Computed values

monoclinic Ta2InSe2S2 (space group No. 9), Cc order with 71% unlike pairs | PET-OMat-S (machine-learned potential) | Voigt–Reuss–Hill shear modulus 17.83 GPa | Young's modulus (Voigt–Reuss–Hill average) 43.87 GPa | Γ-point frequency of the computational cell's topmost phonon branch 348.1 1/cm | configurational energy (Imm2 ordering taken as zero) 2.271 meV atom⁻¹ | Poisson's ratio νH in the Hill approximation 0.230 | polycrystalline P-wave velocity 2.745 km s⁻¹
CsPb2F5 (space group I4/mmm) | vdW-DF3-opt2 | Voigt–Reuss–Hill shear modulus 8.77 GPa | Young's modulus (Voigt–Reuss–Hill average) 24.10 GPa | elastic modulus C11 91.19 GPa | elastic modulus C12 43.70 GPa | elastic modulus C13 7.42 GPa